Calculated properties

Q: What does r2SCAN give for LaCoGeN (space group No. 129)?
A: The B0 is 145 GPa.

Q: What does r²SCAN+rVV10 give for the AgP15 (-111) surface (space group No. 2) (remark: perhaps lowered by a distortion)?
A: The surface energy is 0.31 J/m².

Task: estimate the r2SCAN result for InHf3N2 (space group No. 194).
Answer: formation energy -1.40 eV/atom

Q: What does r²SCAN+rVV10 give for Mg2TeS (space group I-42d)?
A: The D_calc is 3.16 g cm⁻³, the energy relative to the most stable decomposition products is 55 meV atom⁻¹ and the cohesive energy (E_coh) is 3.61 eV/atom.

Q: What does an optimally tuned hybrid (PBE-based) give for Cd4TeSe3 (space group Pmm2)?
A: The SR exact-exchange weight from optimal tuning is 34.0 % and the Wannier spread Ω of the orbital used for tuning is 3.42 Å².

Task: estimate the r²SCAN+rVV10 result for AsS2 (space group No. 4).
Answer: formation energy -0.12 eV/atom

Q: What does r2SCAN give for ErPt2Si (space group Pnma)?
A: The D_calc is 14.21 g cm⁻³, the energy relative to the most stable decomposition products is -38 meV atom⁻¹ and the Fermi-level density of states is 0.35 per eV per atom.

Q: What does a constant relaxation time in r²SCAN with spin-orbit coupling give for Cu2GeSe2S (space group No. 9) (temperature: 300)?
A: The Seebeck coefficient S at 300 K and zero doping is -95 μV/K.